CH3C(CH2)(CH3)N* → CH3C(CH2)CH3* + N* on Mo(321) / harmonic transition-state theory on RPBE//rev-vdW-DF2 / log10 of the forward rate coefficient in s⁻¹ at 200 °C: 4.7 / log10 of the forward rate coefficient in s⁻¹ at 300 °C: 6.3 / log10 of the forward rate coefficient in s⁻¹ at 400 °C: 7.4 / log10 kb (s⁻¹ per site, unit coverages) at 300 °C: -0.6
reaction Ru(acac)2(CO)2* + O* → Ru(CH3C(O)CHC(CH2)O)(acac)(CO)2* + OH* on Ru(0001), acac: acetylacetonate / harmonic transition-state theory on r2SCAN+rVV10//rev-vdW-DF2 (remark: the same calculation in rev-vdW-DF2 missed its lab check on barriers) / log10(kf/s⁻¹) at 200 °C, per site at unit coverages: -0.7 / log10(kf/s⁻¹) at 300 °C, per site at unit coverages: 1.8 / log10(kf/s⁻¹) at 400 °C, per site at unit coverages: 3.5 / log10 kb (s⁻¹ per site, unit coverages) at 300 °C: -7.5
surface reaction PF3_ads → PF2_ads + F_ads on CoAl(110), Al/Co termination / harmonic transition-state theory on RPBE//rev-vdW-DF2 / log10 of the forward rate coefficient in s⁻¹ at 200 °C: 4.0 / log10 of the forward rate coefficient in s⁻¹ at 300 °C: 5.6 / log10 of the forward rate coefficient in s⁻¹ at 400 °C: 6.7 / log10 kb (s⁻¹ per site, unit coverages) at 300 °C: 3.1 / reactive sticking coefficient at 300 °C (log10): -0.3
c-[C(CH2CH3)(O)CHCHCHCH]* + O* → c-[C(CH2CH3)(O)CHCCHCH]* + OH* on Rh(211) / harmonic transition-state theory on optB88-vdW//rev-vdW-DF2 (remark: the same calculation in rev-vdW-DF2 missed its lab check on barriers; a lower minimum lies just before the saddle) / log10(kf/s⁻¹) at 200 °C, per site at unit coverages: 3.8 / log10(kf/s⁻¹) at 300 °C, per site at unit coverages: 5.4 / log10(kf/s⁻¹) at 400 °C, per site at unit coverages: 6.5
reaction (MeCp)* → cyclo[C(CH2)CHCHCHCH]* + H* on Al/Sc-terminated Al3Sc(111) / harmonic transition-state theory on r2SCAN+rVV10//rev-vdW-DF2 (remark: the same calculation in rev-vdW-DF2 missed its lab check on barriers) / log10 of the forward rate coefficient in s⁻¹ at 200 °C: 0.4 / log10 of the forward rate coefficient in s⁻¹ at 300 °C: 2.5 / log10 of the forward rate coefficient in s⁻¹ at 400 °C: 4.1 / log10 kb (s⁻¹ per site, unit coverages) at 300 °C: 2.3
the reaction Rh(acac)2* → Rh(CH3C(O)CHC(CH2)O)(acac)* + H* on Si-terminated MnP-type RhSi(011) (axes b < a < c), acac: acetylacetonate / harmonic transition-state theory on rev-vdW-DF2 (remark: this method missed its lab check on barriers) / log10 of the forward rate coefficient in s⁻¹ at 200 °C: 5.8 / log10 of the forward rate coefficient in s⁻¹ at 300 °C: 6.8 / log10 of the forward rate coefficient in s⁻¹ at 400 °C: 7.6 / log10 kb (s⁻¹ per site, unit coverages) at 300 °C: 10.3
Al(N(CH3)2)F2(ad) dissociation to AlF2(ad) + N(CH3)2(ad) over Al3Ta(110) (Al termination) / harmonic transition-state theory on rev-vdW-DF2 (remark: this method missed its lab check on barriers) / log10 of the forward rate coefficient in s⁻¹ at 200 °C: 1.8 / log10 of the forward rate coefficient in s⁻¹ at 300 °C: 3.8 / log10 of the forward rate coefficient in s⁻¹ at 400 °C: 5.2 / log10 kb (s⁻¹ per site, unit coverages) at 300 °C: 9.5 / reactive sticking coefficient at 300 °C (log10): 0.0
SiClF(a) → SiCl(a) + F(a) step on the C49-TiSi2(021) slab terminated by Si (bulk cell with a < c < b) / harmonic transition-state theory on optB88-vdW//rev-vdW-DF2 (remark: the same calculation in rev-vdW-DF2 missed its lab check on barriers) / log10 of the forward rate coefficient in s⁻¹ at 200 °C: 3.8 / log10 of the forward rate coefficient in s⁻¹ at 300 °C: 5.4 / log10 of the forward rate coefficient in s⁻¹ at 400 °C: 6.5 / log10 kb (s⁻¹ per site, unit coverages) at 300 °C: 4.3
dissociation of HCN* into CN* and H* on the Si-terminated TiSi(210) surface (lattice parameters b < c < a) / harmonic transition-state theory on r2SCAN+rVV10//rev-vdW-DF2 (remark: the same calculation in rev-vdW-DF2 missed its lab check on barriers) / log10 of the forward rate coefficient in s⁻¹ at 200 °C: 2.6 / log10 of the forward rate coefficient in s⁻¹ at 300 °C: 4.5 / log10 of the forward rate coefficient in s⁻¹ at 400 °C: 5.9 / log10 kb (s⁻¹ per site, unit coverages) at 300 °C: 6.5 / reactive sticking coefficient at 300 °C (log10): 0.0
the reaction Cu(hfac)2* → Cu(CF3C(O)CC(CF3)O)(hfac)* + H* on Al-terminated θ-CuAl2(001) precovered with 0.5 hfac per nm², 1.83 nm² cell, hfac: hexafluoroacetylacetonate / harmonic transition-state theory on optB88-vdW//rev-vdW-DF2 (remark: the same calculation in rev-vdW-DF2 missed its lab check on clean surfaces' barriers; an adsorbed state may be short-lived; it may split as it lands; the surface itself rearranges; may be too fast, as any rise to the separated fragments isn't counted) / log10 of the forward rate coefficient in s⁻¹ at 200 °C: -10.3 / log10 of the forward rate coefficient in s⁻¹ at 300 °C: -6.1 / log10 of the forward rate coefficient in s⁻¹ at 400 °C: -3.2
hfac loss from BOC(CF3)(CHC(CF3)(O))* to give B* and hfac* on Cu(111), hfac: hexafluoroacetylacetonate / harmonic transition-state theory on r2SCAN+rVV10//rev-vdW-DF2 (remark: the same calculation in rev-vdW-DF2 missed its lab check on barriers) / log10 of the forward rate coefficient in s⁻¹ at 200 °C: -6.3 / log10 of the forward rate coefficient in s⁻¹ at 300 °C: -3.0 / log10 of the forward rate coefficient in s⁻¹ at 400 °C: -0.7 / log10 kb (s⁻¹ per site, unit coverages) at 300 °C: 8.9
surface step SiClF(ads) → SiF(ads) + Cl(ads) on CsCl-structured RuSi(110) with mixed Ru/Si termination / harmonic transition-state theory on r2SCAN+rVV10//rev-vdW-DF2 (remark: the same calculation in rev-vdW-DF2 missed its lab check on barriers) / log10 of the forward rate coefficient in s⁻¹ at 200 °C: 5.7 / log10 of the forward rate coefficient in s⁻¹ at 300 °C: 6.9 / log10 of the forward rate coefficient in s⁻¹ at 400 °C: 7.7 / log10 kb (s⁻¹ per site, unit coverages) at 300 °C: 10.9
the reaction MoO2Br* → MoO2* + Br* on Si-terminated Mo3Si(110) / harmonic transition-state theory on optB88-vdW//rev-vdW-DF2 (remark: the same calculation in rev-vdW-DF2 missed its lab check on barriers) / log10 of the forward rate coefficient in s⁻¹ at 200 °C: 5.1 / log10 of the forward rate coefficient in s⁻¹ at 300 °C: 6.5 / log10 of the forward rate coefficient in s⁻¹ at 400 °C: 7.5 / log10 kb (s⁻¹ per site, unit coverages) at 300 °C: 5.3
reaction acac* → CH3CCHC(CH3)O* + O* on Si-terminated CoSi2(111), acac: acetylacetonate / harmonic transition-state theory on optB88-vdW//rev-vdW-DF2 (remark: the same calculation in rev-vdW-DF2 missed its lab check on barriers) / log10 of the forward rate coefficient in s⁻¹ at 200 °C: 7.4 / log10 of the forward rate coefficient in s⁻¹ at 300 °C: 8.1 / log10 of the forward rate coefficient in s⁻¹ at 400 °C: 8.6 / log10 kb (s⁻¹ per site, unit coverages) at 300 °C: 8.2
splitting of chemisorbed SiCl2F into adsorbed SiClF and a chlorine adatom on Si-terminated WSi2(112) with the tetragonal structure / harmonic transition-state theory on RPBE//rev-vdW-DF2 (remark: the saddle has no imaginary mode on a rigid slab; the surface itself rearranges) / log10 of the forward rate coefficient in s⁻¹ at 200 °C: 7.4 / log10 of the forward rate coefficient in s⁻¹ at 300 °C: 8.2 / log10 of the forward rate coefficient in s⁻¹ at 400 °C: 8.8 / log10 kb (s⁻¹ per site, unit coverages) at 300 °C: 7.0
CH3C* dissociation to CH2C* and H* on the Mo/N termination of β-Mo2N(001) / harmonic transition-state theory on optB88-vdW//rev-vdW-DF2 (remark: the same calculation in rev-vdW-DF2 missed its lab check on barriers) / log10 of the forward rate coefficient in s⁻¹ at 200 °C: 10.0 / log10 of the forward rate coefficient in s⁻¹ at 300 °C: 10.5 / log10 of the forward rate coefficient in s⁻¹ at 400 °C: 10.9 / log10 kb (s⁻¹ per site, unit coverages) at 300 °C: 7.9
Al(CH3)2Cl2(a) → Al(CH3)Cl2(a) + CH3(a) at the Al-terminated Al3Ti(110) surface / harmonic transition-state theory on rev-vdW-DF2 (remark: this method missed its lab check on barriers) / log10 of the forward rate coefficient in s⁻¹ at 200 °C: 2.1 / log10 of the forward rate coefficient in s⁻¹ at 300 °C: 4.0 / log10 of the forward rate coefficient in s⁻¹ at 400 °C: 5.4 / log10 kb (s⁻¹ per site, unit coverages) at 300 °C: 0.7
C2H5* → CH3CH* + H* on Ir(111) / harmonic transition-state theory on RPBE//rev-vdW-DF2 / log10 of the forward rate coefficient in s⁻¹ at 200 °C: 8.9 / log10 of the forward rate coefficient in s⁻¹ at 300 °C: 9.6 / log10 of the forward rate coefficient in s⁻¹ at 400 °C: 10.0 / log10 kb (s⁻¹ per site, unit coverages) at 300 °C: 8.6
acac loss from adsorbed SiHOC(CH3)(CHC(CH3)(O)), giving acac* + SiH*, on Ni/Si-terminated NiSi(111), acac: acetylacetonate / harmonic transition-state theory on rev-vdW-DF2 (remark: this method missed its lab check on barriers) / log10 of the forward rate coefficient in s⁻¹ at 200 °C: 7.6 / log10 of the forward rate coefficient in s⁻¹ at 300 °C: 8.5 / log10 of the forward rate coefficient in s⁻¹ at 400 °C: 9.2 / log10 kb (s⁻¹ per site, unit coverages) at 300 °C: 2.5
reaction ZrI2* + H* → ZrI* + HI* on Si-terminated ZrSi2(021) (axes c < a < b) / harmonic transition-state theory on rev-vdW-DF2 (remark: this method missed its lab check on barriers; probably too high; only an estimate, as no saddle converged) / log10(kf/s⁻¹) at 200 °C, per site at unit coverages: -11.4 / log10(kf/s⁻¹) at 300 °C, per site at unit coverages: -6.9 / log10(kf/s⁻¹) at 400 °C, per site at unit coverages: -3.7 / log10 kb (s⁻¹ per site, unit coverages) at 300 °C: 10.3
CH3C(C)CH(a) → CH3CC(a) + CH(a) at the Si-terminated TaSi2(10-12) surface / harmonic transition-state theory on optB88-vdW//rev-vdW-DF2 (remark: the same calculation in rev-vdW-DF2 missed its lab check on barriers) / log10 of the forward rate coefficient in s⁻¹ at 200 °C: -4.5 / log10 of the forward rate coefficient in s⁻¹ at 300 °C: -1.5 / log10 of the forward rate coefficient in s⁻¹ at 400 °C: 0.7 / log10 kb (s⁻¹ per site, unit coverages) at 300 °C: 1.3
decomposition CH3CH* → CH2CH* + H* over Si-terminated IrSi(011), indexed with b < a < c / harmonic transition-state theory on RPBE//rev-vdW-DF2 / log10 of the forward rate coefficient in s⁻¹ at 200 °C: 2.6 / log10 of the forward rate coefficient in s⁻¹ at 300 °C: 4.4 / log10 of the forward rate coefficient in s⁻¹ at 400 °C: 5.7 / log10 kb (s⁻¹ per site, unit coverages) at 300 °C: 5.6
the reaction CH3NH* → CH2NH* + H* on Si/Ti-terminated Ti5Si3(0001) / harmonic transition-state theory on rev-vdW-DF2 (remark: this method missed its lab check on barriers; the program warned about an electronic state) / log10 of the forward rate coefficient in s⁻¹ at 200 °C: 5.3 / log10 of the forward rate coefficient in s⁻¹ at 300 °C: 6.6 / log10 of the forward rate coefficient in s⁻¹ at 400 °C: 7.5 / log10 kb (s⁻¹ per site, unit coverages) at 300 °C: -2.2
CH2C(C)O* → CH2CO* + C* on Pt(111) / harmonic transition-state theory on RPBE//rev-vdW-DF2 / log10 of the forward rate coefficient in s⁻¹ at 200 °C: 4.5 / log10 of the forward rate coefficient in s⁻¹ at 300 °C: 6.0 / log10 of the forward rate coefficient in s⁻¹ at 400 °C: 7.1 / log10 kb (s⁻¹ per site, unit coverages) at 300 °C: 3.7
reaction Al(CH3)3* → Al(CH3)2* + CH3* on Al/Ni-terminated NiAl(110) precovered with 0.6 iPr-amd per nm², 1.64 nm² cell, iPr-amd: N,N'-diisopropylacetamidinate / harmonic transition-state theory on RPBE//rev-vdW-DF2 (remark: may be too fast, as any rise to the separated fragments isn't counted) / log10 of the forward rate coefficient in s⁻¹ at 200 °C: 9.4 / log10 of the forward rate coefficient in s⁻¹ at 300 °C: 10.0 / log10 of the forward rate coefficient in s⁻¹ at 400 °C: 10.4 / log10 of the reactive sticking probability at 300 °C, assuming no blocking by the layer: -9.0
the reaction Pt(cyclo[CCHCHCHCH])(CH3)3* → Pt(CH3)3* + cyclo[CCHCHCHCH]* on Si-terminated PtSi(011) (axes b < a < c) / harmonic transition-state theory on r2SCAN+rVV10//rev-vdW-DF2 (remark: the same calculation in rev-vdW-DF2 missed its lab check on barriers) / log10 of the forward rate coefficient in s⁻¹ at 200 °C: 4.3 / log10 of the forward rate coefficient in s⁻¹ at 300 °C: 6.0 / log10 of the forward rate coefficient in s⁻¹ at 400 °C: 7.1 / log10 kb (s⁻¹ per site, unit coverages) at 300 °C: -0.4
reaction cyclo[CCHCHCHCHCH]* → CHCHCHCHCHC* on Al-terminated γ-TiAl(110) / harmonic transition-state theory on rev-vdW-DF2 (remark: this method missed its lab check on barriers) / log10 of the forward rate coefficient in s⁻¹ at 200 °C: 7.2 / log10 of the forward rate coefficient in s⁻¹ at 300 °C: 8.0 / log10 of the forward rate coefficient in s⁻¹ at 400 °C: 8.5 / log10(k_rev/s⁻¹) at 300 °C: 4.1
surface reaction CH3CHCH3_ads → CH3CCH3_ads + H_ads on TiN(100), N/Ti termination / harmonic transition-state theory on rev-vdW-DF2 (remark: this method missed its lab check on barriers) / log10 of the forward rate coefficient in s⁻¹ at 200 °C: -4.0 / log10 of the forward rate coefficient in s⁻¹ at 300 °C: -1.0 / log10 of the forward rate coefficient in s⁻¹ at 400 °C: 1.2 / log10 kb (s⁻¹ per site, unit coverages) at 300 °C: 11.3
the reaction Al(CH3CH(CH2)CH3)3Cl* → Al(CH3CH(CH2)CH3)3* + Cl* on Al-terminated RuAl(100) / harmonic transition-state theory on rev-vdW-DF2 (remark: this method missed its lab check on barriers) / log10 of the forward rate coefficient in s⁻¹ at 200 °C: 4.1 / log10 of the forward rate coefficient in s⁻¹ at 300 °C: 5.7 / log10 of the forward rate coefficient in s⁻¹ at 400 °C: 6.9 / log10 kb (s⁻¹ per site, unit coverages) at 300 °C: 6.2
reaction Al(CH3)(Cp)* → Al(Cp)* + CH3* on Al/Rh-terminated RhAl(110) / harmonic transition-state theory on r2SCAN+rVV10//rev-vdW-DF2 (remark: the same calculation in rev-vdW-DF2 missed its lab check on barriers) / log10 of the forward rate coefficient in s⁻¹ at 200 °C: -0.6 / log10 of the forward rate coefficient in s⁻¹ at 300 °C: 2.0 / log10 of the forward rate coefficient in s⁻¹ at 400 °C: 3.8 / log10 kb (s⁻¹ per site, unit coverages) at 300 °C: 3.1